Formula  Space group  System  Method  Remark  Result  lab value
tetragonal GeSi<sub>2</sub>Se<sub>6</sub>  P-4n2, #118  -  r²SCAN+rVV10  -  heat of formation -0.4 eV per atom  -
CaF2-type CoSi<sub>2</sub>  -  -  the RPA on formation and cohesion (on r²SCAN's orbitals)  from ferromagnetic hcp Co  E<sub>f</sub> (RPA) -0.32 eV per atom  formation enthalpy = -102.8 kJ/mol
monoclinic NiPd<sub>3</sub>Au<sub>7</sub>  Cm, #8  -  GGA-PBEsol  -  heat of formation 0.0 eV per atom  -
triclinic GeSb<sub>2</sub>Se<sub>6</sub>  P-1, #2  -  r²SCAN+rVV10  -  mean atomic volume 28 Å³ per atom  -
Ag3Sn5Bi2  P4/mmm  -  r²SCAN+rVV10  -  mean atomic volume 25 Å³ per atom  -
tetragonal Fe<sub>4</sub>Rh<sub>3</sub>Pd  P4/mmm, #123  -  r²SCAN  the magnetic order is undecided  maximum local magnetic moment 3.43 μB; saturation magnetisation μ_0M_s 1.80 T; magnitude of the spin polarization at the Fermi level 82 %; energetic preference for ferromagnetism over the lowest-lying alternative ordering 0.0 meV per magnetic atom  -
rhombohedral Fe<sub>4</sub>GeSi<sub>3</sub>  R3, #146  double counting: fixed, bands: pbesol, kelvin: 600  PBEsol+DMFT at 600 K with a fixed double counting, paramagnetic  -  PM-state E<sub>gap</sub> (DMFT) 0.0 eV; DMFT mass enhancement 1.65; Sommerfeld parameter γ per f.u. in dynamical mean-field theory (DMFT) 31.9 mJ/(mol K²); maximum persistent local moment μ<sub>loc</sub> (one Cartesian component, paramagnetic DMFT) 0.49 μB; largest single-axis instantaneous local moment from dynamical mean-field theory 1.71 μB  -
triclinic Hg<sub>4</sub>SiO<sub>4</sub>  P-1, #2  -  r²SCAN+rVV10  -  mean atomic volume 17 Å³ per atom  -
MgTaO  Cm  -  r²SCAN  -  density 9.95 g/cc; energy above the convex hull of competing phases 48 meV atom⁻¹  -
tetragonal Ca<sub>3</sub>La<sub>2</sub>Fe<sub>2</sub>Nb<sub>2</sub>As<sub>2</sub>N<sub>6</sub>S  I4/mmm, #139  -  GGA-PBEsol  -  heat of formation -1.2 eV per atom  -
orthorhombic MgReN<sub>3</sub>  Ama2, #40  -  the RPA on the volume (on r²SCAN's orbitals)  -  equilibrium volume V<sub>0</sub> within the random phase approximation (RPA) 19.29 Å³ per atom  -
tetragonal Zn<sub>2</sub>TiTe<sub>4</sub>  I-4, #82  -  r²SCAN+rVV10  -  density 5.35 g/cc; energy above the convex hull of competing phases 178 meV atom⁻¹; E<sub>coh</sub> per atom 3.10 eV per atom  -
monoclinic BaBeB<sub>4</sub>O<sub>8</sub>  P2<sub>1</sub>, #4  -  r²SCAN  -  net spin moment 0.0 μ_B/atom  -
tetragonal Ga<sub>4</sub>Ge<sub>3</sub>  P-4m2, #115  -  r²SCAN  -  net spin moment 0.0 μ_B/atom  -
monoclinic ReMnGe<sub>2</sub>  P2<sub>1</sub>/m, #11  -  r²SCAN  -  mean atomic volume 15 Å³ per atom  -
cubic RuO<sub>4</sub>  I-43m, #217  -  r²SCAN+rVV10  -  mean atomic volume 16 Å³ per atom  -